Computed values

Formula & Theory & Segregation energy E$_{seg}$ from the bulk [eV] \\
\hline
S for Si in plane 4 (site 1, with 4 Si as neighbours) at a contact of amorphous Ti0.50Si0.50 on Si, wide sample 9 & PET-MAD (a learned potential, unrelaxed) & -0.1 \\